| Crystal | Space group | Functional | Result |
|---|---|---|---|
| Kr (krypton) | P63/mmc, hexagonal | rVV10 | volume 42.3 A^3/atom |
| CS2 (carbon disulfide) | P42/mnm, tetragonal | PET-OMat-S+D3(BJ) (machine-learned potential) | volume 26.7 A^3/atom |
| OsNi6Cu | P4/mmm, tetragonal | HSE12 | theoretical band gap 0.00 eV |
| Ni6InSn2 | C2/m, monoclinic | PBEsol | theoretical density 9.497 g/cc; mean distance to the closest neighbouring atom 2.493 angstrom; unit cell dimension a 8.686 angstrom; cell length b 4.021 angstrom; c-axis lattice parameter 7.697 angstrom; angle between the a and c axes of the conventional cell 113.6 ° |